Calculated properties

N on O's site in amorphous In-Ga-Zn oxide (In:Ga:Zn = 2:3:1), at an O site originally bonded to Ga at 1.91 Å, Zn at 1.95 Å, Zn at 1.98 Å, In at 2.20 Å, Fermi level at the conduction band minimum, against ½N2 and ½O2 by r²SCAN (remark: a learned potential made the glass; not checked against measurements, and a related check on crystals missed; a single hole may be bound too weakly; one site in one model) → E_form, charge state 0 4.50 eV